First-principles data

compound, system, theory, remark, ⟨d⟩ of the stretching bonds [angstrom]
α-cristobalite SiO2(101) with a single-silanol density of 4.9 nm⁻², "band of the O-H stretch of hydrogen-bonded OH bonded to Si (one mode per cell) at the reacting site after the step O-HfCl2(OH)* + H2O → O-HfCl(OH)2* + HCl (earlier: HfCl4 binds at O-H and loses Cl as HCl, then H2O replaces the grafted group's Cl with OH, releasing HCl), supercell cross-section 1.6 nm²", rev-vdW-DF2, the product may have lower forms, 0.994